Calculated properties

| Formula | Symmetry | System | Theory | Remark | Resonant frequency of phonon–defect scattering [THz] |
|---|---|---|---|---|---|
| C (carbon) | Fd$\bar{3}$m, #227 | substitutional La dopant, defect charge of +1 | PBEsol (partly with r²SCAN force constants) + T-matrix | not checked against measurements; from a small supercell, whose images affect the defect strongly | 5.1 |